The recoil ejection of O from the surface of hydroxylated m-HfO2(-111) slab, 2.3 OH nm⁻² terminal and 2.3 OH nm⁻² bridging (one trajectory with 10.97 eV imparted along the outward normal to O lying 1.75 Å below the uppermost atom and held to the surface by 3 O-Hf bonds, 1.31 nm² surface cell at 0 K) was studied in r2SCAN molecular dynamics, where its force pulling the O back (at 54.88 fs) equals 0.51 eV/Å and its force pulling the O back (at 66.88 fs) equals 0.24 eV/Å.

Within r2SCAN+rVV10, a substrate-free cubic CeO2 film (Fm-3m fluorite phase, (111) orientation, 5 cation layers) (HF uptake: 3 per 51 Å² per face) (remark: not checked against measurements; sensitive to the arrangement of H) is found to have a magnitude of the difference between its faces' vacuum levels of 0.00 eV and a change in ionisation energy from the bare film (from the bulk band edge, mean of both faces) of 1.28 eV.

a shorted MIM capacitor with a wurtzite Al0.67Sc0.33N(0001) dielectric and W(110) electrodes (8 cation planes thick, ordered alloy with zigzag chains of the rarer cation, bcc W strained to fit the film, abrupt single-domain model, with 2/3 N added for each outermost cation at its top interface, at the top electrode) was studied in RPBE on r2SCAN+rVV10 geometries (remark: the same calculation in r2SCAN+rVV10 missed its lab check; an electrode reconstructed; includes any change in the interface's bonding), where its change in the electron barrier on polarization switching (pointing away from the electrode minus toward it) equals -0.11 eV.

Within LAK on r2SCAN geometries, a Ga atom (bonded to 4 O; 3.43 Å from the defect) at interstitial H (charge -1; as a hydroxyl; nearest metals Zn at 2.4 Å, In at 2.5 Å, Zn at 2.7 Å, In at 2.8 Å and In at 3.0 Å) in amorphous indium gallium zinc oxide with an atomic ratio of In:Ga:Zn = 4:1:1 (remark: such values missed their lab check; a learned potential made the glass; it may ionize in a larger cell; metals trap two of the electrons, and in HSE06 such forms are almost never as stable as charge +1) is found to have a quadrupole coupling C_Q of ⁷¹Ga of 11.0 MHz.

A pair made of N on the O site and Zn on the Al site in alpha-Al2O3 in R-3c, rhombohedral (charge -1, spin 1/2, about C1 symmetry, nucleus: N with 3 Al at 1.86 to 1.94 Å and 1 Zn at 2.20 Å, part of the defect and with the most spin) was studied in r2SCAN on HSE06 geometries (remark: in a test radical the isotropic part was over 25% off the all-electron value), where its isotropic ¹⁴N hyperfine coupling a equals 43.2 MHz and its axial ¹⁴N hyperfine coupling b (A∥ = a + 2b) equals 36.8 MHz.

Within r2SCAN+rVV10, a single N adatom on monolayer MoSe2 is found to have a distance to the nearest Se atom (at the easiest hop's saddle) of 1.76 Å, a height above the clean surface's outermost atom (at the easiest hop's saddle) of 0.11 Å, a Bader charge (at the easiest hop's saddle) of -1.05 e and a magnitude of its Hirshfeld spin moment (at the easiest hop's saddle) of 0.46 μB.

Within RPBE//r2SCAN+rVV10, the etch step (*N)2(*NH)Si(CH3) + HF(g) → (*N)2(*NH)SiF + CH4(g) (HF replacing CH3) on β-Si3N4(0001) (NH2: 6.0 nm⁻², NH: 6.0 nm⁻²) (1.50 nm² slab model) (remark: r2SCAN+rVV10 missed its lab check on barriers; a higher saddle may lie on the way) is found to have an activation barrier (from the adsorbed state) of 2.19 eV, a transition-state energy (relative to the separated reactants) of 1.70 eV and a reverse barrier (from the adsorbed products) of 3.54 eV.

Within ωB97X-D3(BJ), the reaction of GeCl4 with CH3CH(CH3)OH to form GeCl3OCH(CH3)2 and HCl in the gas phase is found to have a reaction entropy at 298 K and 1 bar of -17.6 J/(mol K) and a zero-point contribution to the reaction enthalpy of -10.4 kJ/mol.

the gas-phase ion-pair formation e⁻ + Mg(tBu)2 → Mg(tBu)⁻ + tBu⁺ + e⁻ was studied in ωB97M-V//ωB97X-D3(BJ) (remark: not checked against measurements), where its thermochemical threshold energy at 0 K equals 7.59 eV.

Within r2SCAN with half a core hole, an O atom (neighbours In at 2.00 Å (which has 4 O), In at 2.03 Å (5 O), In at 2.19 Å (5 O); 3.04 Å from the defect) at an O vacancy (charge +2; the missing O was bonded to 1 In and 2 Zn; nearest metals In at 2.4 Å, Zn at 2.4 Å, Zn at 2.7 Å, In at 3.6 Å and In at 3.7 Å) in amorphous ternary oxide containing indium and zinc in a mole ratio of 5 to 1 (remark: such values missed their lab check; a learned potential made the glass) is found to have a shift of the onset of the O K-edge absorption (relative to the same atom without the defect) of -0.73 eV and a shift of the centroid of the O K-edge absorption (relative to the same atom without the defect) of -0.20 eV.

Within LC-ωPBE-D3(BJ)/SMD//B3LYP-D4, Hf–O bond cleavage in Hf(OH)3-OHf(OH)3 (a cluster model of HfO2) by H3PO4 in aqueous solution (explicit solvation +1 H₂O, etchant 1 mol·L⁻¹, initial binding of the incoming group at the metal) (remark: this method missed its lab check; includes the metal's uptake of water; the metal may hold too few waters; forms with a further bridge, which can be much lower, were left out) is found to have a Gibbs energy of the reactant complex relative to the separated reactants (25 °C) of -52.1 kJ/mol, a Gibbs energy of the first intermediate relative to the separated reactants (with the bond whole and a new group other than water on the metal, 25 °C) of -105.2 kJ/mol, a Gibbs energy of the second transition state relative to the separated reactants (H transfer, 25 °C) of -88.8 kJ/mol, a Gibbs energy of the second intermediate relative to the separated reactants (with the bond whole and a new group other than water on the metal, 25 °C) of -105.3 kJ/mol, a Gibbs energy of the third transition state relative to the separated reactants (Hf-O forms, 25 °C) of -88.9 kJ/mol and a Gibbs energy of the third intermediate relative to the separated reactants (with the bond whole and a new group other than water on the metal, 25 °C) of -114.5 kJ/mol.

Si on C's site near the interface of nitrided SiO2 on the polar faces of 4H-SiC (0.4 Å into the 4H-SiC from interface 2, the C face, (000-1), of 4H-SiC against nitrided SiO2, at a site bonded to 1 O + 3 Si) was studied in DFT-r2SCAN (remark: one site in one model; a charge may be bound only by the small cell; the same calculation in HSE06 missed its lab check), where its effective correlation energy U (charge 0) equals 3.19 eV and its effective correlation energy U (charge -1) equals 0.34 eV.

the thermal ALD cycle TiCl4 → purge → Si3H8 → purge for Ti5Si3 on the Si/Ti-terminated (0001) surface of Ti5Si3 (doses: 10 Pa for 2 s then 100 Pa for 10 s, with 5 s purges) was studied in a mean-field microkinetic model on optB88-vdW//rev-vdW-DF2 (worse than guessing on published processes) (remark: this model missed its lab check; some by-products' volatility is assumed; self-limited growth, off the film's composition), where its net Si growth per cycle (400 °C) equals 4.3 atoms/nm² and its net Ti growth per cycle (400 °C) equals 2.2 atoms/nm².

Within transition-state theory with Eckart tunneling on r2SCAN-D4//ωB97X-D3(BJ), the reaction of GeH4 with H2O2 to form GeH3OOH and H2 in the gas phase (remark: the same calculation in ωB97M-V missed its lab check on rates) is found to have a log10 of the rate constant in cm³ molecule⁻¹ s⁻¹ (100 °C, high-pressure limit) of -33.7, a log10 of the rate constant in cm³ molecule⁻¹ s⁻¹ (200 °C, high-pressure limit) of -29.3, a log10 of the rate constant in cm³ molecule⁻¹ s⁻¹ (300 °C, high-pressure limit) of -26.3 and a log10 of the rate constant in cm³ molecule⁻¹ s⁻¹ (400 °C, high-pressure limit) of -24.2.

A pair made of Ga on the Si site and a Cu interstitial defect in α-quartz SiO2 in P3221, trigonal (charge -1, spin 1/2, about C1 symmetry, nucleus: O with 2 Si at 1.60 to 1.64 Å, 3.24 Å from the atom with the most spin) was studied in DFT-HSE06 (remark: this charge is never the stable one), where its net p spin on the atom (in its PAW sphere) equals 0.021 electrons.

Within PBEsol at r2SCAN's lattice, interstitial C in C in Fd-3m (charge -2, Cs symmetry, local vibrational mode: the highest of 3 found about its light atoms, mainly a stretch of C-C) (remark: the structure may be metastable in r2SCAN) is found to have a harmonic wavenumber of 1855 cm-1.

Re on the Ga site in alpha-Ga2O3 in R-3c, rhombohedral (dopant-favourable growth limit, (Δμ_Re, Δμ_Ga) = (0, -1.48) eV with respect to the elements) was studied in r2SCAN with HSE06 band edges (remark: an unsure finite-size correction; not checked against measurements), where its formation energy with Fermi level at valence band top (charge +4) equals -7.41 eV.

The reaction B-O + HBr → B-Br + H-O of one molecule with one B-O bond in borophosphosilicate glass (BPSG) with 3 B and 2 P atoms per 14 Si atoms (Si28B6P4O75 cell) (attack on B in one BO3 unit, breaking a representative 1.36 Å bond to the O that bridges 1 B and 1 Si at 137°) was studied in r2SCAN+rVV10 (remark: the glass is a bond-switching model), where its zero-point correction to the energy of the molecule beside the bond before it reacts (relative to the free gas and the empty glass) equals 0.06 eV.

Within RPBE, an ordered alloy formed by replacing 1 out of every 8 N atoms with Te in AlN in P63mc, hexagonal (wurtzite, charge-neutral Al8N7Te supercell, space group P3m1, uniaxial tension along [0001], other stress components relaxed) (remark: not checked against measurements; the structure may change to another form before the highest stress; earlier instabilities weren't tested) is found to have an engineering tensile strain at the peak stress of 18.4 % and a change in the ideal tensile strength from the pure host's of -42.9 %.

Within r2SCAN+rVV10, a short-circuited Rh(110)/HfO2(100)/Rh(110) capacitor with a tetragonal (P42/nmc) film (8 cation planes thick, clamped to the polar phase's lattice, pseudocubic indices, fourfold axis in the plane along the polar phase's long axis, fcc Rh strained to fit the film, abrupt single-domain model, planes counted from an interface, mean of both sides) (remark: not checked against measurements) is found to have a mean cation Bader charge in cation plane 1 of 2.52 e, a mean cation Bader charge in cation plane 2 of 2.65 e, a mean cation Bader charge in cation plane 3 of 2.66 e and a mean cation Bader charge in cation plane 4 of 2.66 e.

Within DFT-HSE06, Ge on Zr's site next to N on O's site in monoclinic ZrO2 in P21/c (in its lowest form at each charge) (remark: not checked against measurements) is found to have a change in formation energy at a hydrostatic volume change of -1.5% (charge +1, Fermi level at the valence band top) of -12 meV, a change in formation energy at a hydrostatic volume change of +1.5% (charge +1, Fermi level at the valence band top) of -1 meV, a change in formation energy at -2% biaxial strain in the (001) plane (charge +1, Fermi level at the valence band top) of -215 meV, a change in formation energy at -1% strain under uniaxial stress along [100] (charge +1, Fermi level at the valence band top) of -29 meV and a change in formation energy at +1% strain under uniaxial stress along [100] (charge +1, Fermi level at the valence band top) of 22 meV.

Within harmonic transition-state theory on rev-vdW-DF2, dissociation of adsorbed CH3CH into adsorbed CH3 and CH on the (101) surface of θ-CuAl2, Al/Cu-terminated (remark: this method missed its lab check on barriers; the surface itself rearranges) is found to have a log10 of the forward rate constant in s⁻¹ (200 °C) of -3.9, a log10 of the forward rate constant in s⁻¹ (300 °C) of -1.0, a log10 of the forward rate constant in s⁻¹ (400 °C) of 1.1 and a log10 of the backward rate constant in s⁻¹ (300 °C, per site at unit coverages) of -0.7.

A Ga atom (in C4H10Ga; bonded to 2 C, and to 2 O of the surface) of reacted GaEt3 (split into C4H10Ga (on O) and C2H5CuO (with CuO from the slab, with no bond to the surface)) on bare Cu2O(111) (coverage 0.81 per nm²) was studied in r2SCAN ΔSCF on r2SCAN+rVV10 geometries (remark: its lab check passed, but had no case like this; another termination may be more stable; the surface is metastable, as it has a lower form; includes a rearrangement of the slab; its calibration, in a metal, may not carry over; other products may be lower), where its core-level Ga 2p3/2 binding energy (from the vacuum level of the adsorbate-free surface, calibrated to one measured line) equals 1121.90 eV.

An O atom (bonded to 4 In; 3.76 Å from the defect) at an O vacancy with two H 2.1 and 4.1 Å away (charge +2; as one H on metal and a hydroxyl; the missing O was bonded to 1 In and 2 Ga; the metals nearest to the vacant site are Ga at 2.4 Å, In at 2.5 Å, Ga at 2.6 Å, In at 3.2 Å and In at 3.3 Å) in amorphous indium gallium zinc oxide with an atomic ratio of In:Ga:Zn = 3:2:1 was studied in HSE06 on r2SCAN geometries (remark: such values missed their lab check; a learned potential made the glass), where its quadrupole coupling C_Q of ¹⁷O equals 3.58 MHz.